Calculated properties

Calculations on ThTiPt4Al2 (R-3m) with r²SCAN yield a Fermi-level DOS including spin-orbit effects of 0.38 per eV per atom.